Computed values

Crystal & Theory & Remark & Result \\
\hline
monoclinic As₂Se₃(010)/orthorhombic PbZrO₃(100) & r2SCAN+rVV10 with HSE06 band edges & - & valence band step from the substrate to the film 0.740 eV; conduction band step from the substrate to the film -0.829 eV \\
SnF₄ homobilayer & r2SCAN+rVV10 & this method failed a lab check: normal stiffness & normal stiffness Kn 150 GPa/nm \\